First-principles data

4H-SiC (space group P63mc, no. 186), interstitial oxygen, 4H polytype, charge -1, spin 1/2, about Cs symmetry, nucleus: C with 4 Si at 1.82 to 1.88 Å, 1.88 Å from the atom with the most spin by PBEsol on HSE06 geometries (remark: this charge is never the stable one; probably depends on the cell's size; rough, as it's sensitive to the k-mesh) -> ¹³C isotropic hyperfine parameter a_iso 17.0 MHz, b(¹³C) (where A∥ = a + 2b) 1.54 MHz